Calculated properties

PBE0-D3(BJ)//ωB97X-D3(BJ) predicts that the gas-phase dissociative electron attachment e⁻ + Si(vinyl)Cl → Si(vinyl)⁻ + Cl (remark: not checked against measurements) has a thermochemical threshold at 0 K of 3.28 eV.
r²SCAN gives a Σ17 symmetric tilt grain boundary with boundary plane (223) and tilt axis [1-10] in RuAl (CsCl structure) a largest interstitial void radius, measured to the nearest nucleus of 2.16 Å.
PBE0-D3(BJ)//ωB97X-D3(BJ) gives the gas-phase dissociative electron attachment e⁻ + ZrCpF → ZrF⁻ + Cp (remark: not checked against measurements) a thermochemical threshold at 0 K of 3.87 eV.
RPBE//rev-vdW-DF2 gives the reaction Ti(N(CH3)2)(Cp)* → Ti(N(CH3)2)* + (Cp)* on Si-terminated C54-TiSi2(111) (remark: no saddle, and the path may rise further) an activation energy along the proposed path, from the adsorbed reactant of 1.79 eV.
PBEsol on r²SCAN geometries predicts that vacancy-mediated migration of silver in Ir (iridium) (Fm-3m) (on Ir's site, paired with a vacancy of Ir) (remark: the same calculation in r2SCAN missed its lab check on differences between solutes) has an activation energy of diffusion with equilibrium vacancies of 4.35 eV and an activation energy for diffusion with a frozen-in vacancy concentration of 2.51 eV.
r²SCAN gives an O atom (bonded to 1 Ga and 3 Zn; 2.66 Å from the defect) at an O vacancy (charge +2; the missing O was bonded to 2 Ga and 3 Zn; nearest metals Zn at 2.1 Å, Ga at 2.2 Å, Zn at 2.4 Å, Zn at 2.4 Å and Ga at 2.8 Å) in low-density amorphous InGaZnO₄ (5.53 g/cm³) (remark: such values missed their lab check; a learned potential made the glass; includes a lasting rearrangement of the glass) a ¹⁷O quadrupolar coupling constant C_Q of -2.68 MHz and an asymmetry parameter of the nuclear quadrupole interaction of 0.52.
DFT-LDA predicts that perovskite BaTiO₃:Y,Nb (1 Y_Ti + 1 Nb_Ti per 8 f.u.) (lowest arrangement found, stress-free, space group Cm, pseudocubic axes a ≤ b ≤ c) (remark: not checked against measurements; the cell is polar, so this may be a frozen ferroelectric's response; includes local shifts around the defects) has an ionic polarization calculated from formal charges of 23.3 μC/cm².
r²SCAN-D4//ωB97X-D3(BJ) predicts that the gas-phase reaction Si(CH3)3(N(CH3)2) + SiH(OSiH3)3 → SiH(CH3)3 + Si(OSiH3)3(N(CH3)2) (second reactant: a molecular model of a hydride; surface modeled: silica) (remark: not checked against measurements) has a ΔH‡(298 K) relative to separated reactants on the singlet surface of 89.3 kJ/mol.
scalar-relativistic ωB97M-V gives a pair of neutral Rb and Sr atoms in vacuum (lowest electronic state found, relative to the separate atoms) (remark: not checked against measurements) an interaction energy ΔE_int at 1.3 Å of 72.32 eV, an interaction energy ΔE_int at 1.4 Å of 51.81 eV, an interaction energy ΔE_int at 1.5 Å of 37.61 eV, an interaction energy ΔE_int at 1.6 Å of 27.60 eV, an interaction energy ΔE_int at 1.8 Å of 15.26 eV and an interaction energy ΔE_int at 2 Å of 8.871 eV.
PW6B95-D3(BJ)//ωB97X-D3(BJ) predicts that the reactant complex of the gas-phase reaction CH3C(O)OH + Si(OH)(OSiH3)3 → H2O + Si(OSiH3)3(OC(O)(CH3)) (singlet; second reactant: a molecular model of a lone silanol; surface modeled: silica) (remark: not checked against measurements) has a H_rel (298 K, separated reactants as zero) of -43.8 kJ/mol.
r²SCAN predicts that H bound to the Ni vacancy in NiSi (nickel monosilicide) (Pnma) (H next to 1 Ni and 1 Si) has a nearest H–Ni separation of 1.55 Å, a nearest H–Si separation of 1.74 Å and a H offset from the closest perfect-lattice Ni position (a vacancy) of 1.17 Å.
r²SCAN+rVV10 gives rutile-structured TiO₂ with Ti-site Ge substitution (1 in 8 f.u.) ((101) film clamped to the lattice of RuO2, space group P-1) (remark: not checked against measurements) a fraction of O character at the top of the valence band of 0.98, a normalised weight w_Ti at the conduction band edge of 0.92 and a normalised weight w_O at the conduction band edge of 0.06.
r²SCAN+rVV10 predicts that wurtzite-structure AlN with 4.17% of its cation sites occupied by La (stress-free, one quasi-random Al46La2N48 cell, uniform polarization reversal through the layered hexagonal structure) has a mean anion–cation relative displacement of 1.189 Å and an average dynamical charge per anion along the switching path of -2.96 e.
HSE06 on r²SCAN geometries predicts that a Zn atom (bonded to 4 O; 2.77 Å from the defect) at interstitial H (charge +1; as a hydroxyl; nearest metals Ga at 2.4 Å, Zn at 2.5 Å, Zn at 2.6 Å, Zn at 2.8 Å and Ga at 2.9 Å) in amorphous In-Ga-Zn-O (In:Ga:Zn = 1:1:2) (remark: such values missed their lab check; a learned potential made the glass) has an electric quadrupole interaction constant C_Q(⁶⁷Zn) of 11.7 MHz.
PBE0-D3(BJ)/SMD//B3LYP-D4 predicts that the aqueous Si(OH)₃-OSi(OH)₃ + HF + H₃O⁺ reaction (Si–O cleavage, SiO₂ cluster model) (3 further explicit waters, etchant at 1 mol/L, its parts already together, associative path) (remark: this method missed its lab check) has a G_rel of the 3rd intermediate (adduct, T = 25 °C, zero at isolated reactants) of 40.1 kJ/mol and a ΔG(separated reactants → product complex) at 25 °C of 6.0 kJ/mol.
r²SCAN gives Cr on Al's site in YAl3N4 (Cm) (an ordered alloy, on the 2a site with 4 N neighbours at a mean 1.95 Å) a QTAIM charge of the Cr atom with the defect in the +3 charge state of 1.86 e, a QTAIM charge of the Cr atom with the defect in the +2 charge state of 1.80 e, a QTAIM charge of the Cr atom with the defect in the +1 charge state of 1.70 e, a QTAIM charge of the Cr atom with the defect in the 0 charge state of 1.53 e and a QTAIM charge of the Cr atom with the defect in the -1 charge state of 1.25 e.